{"compound": "GaTl3Au2", "space_group": "Fmm2, #42", "method": "PET-OMAD-S (machine-learned potential)", "remark": "doubtful: the cell and its end members may not have kept one structure", "AuTl2–AuGa2 mixing energy (I4/mcm endmembers as reference) [meV atom⁻¹]": 50.12}